First-principles data

Calculations on a Si dangling bond (backed by one Ge, one O and one Si) with added H near the interface of HfO2/SiO2 on Si0.5Ge0.5(001) strained to Si (0.4 Å into the Si0.5Ge0.5 from interface 4, the lower (001) face of Si0.5Ge0.5 against SiO2) with r2SCAN (remark: one site in one model; a lower structure may be missing; includes a wider rearrangement of the stack; the same calculation in HSE06 missed its lab check) yield a binding energy (positive if bound) relative to interstitial H 6.7 Å into the Si0.5Ge0.5 (Fermi level at the VBM of Si0.5Ge0.5) of 2.70 eV.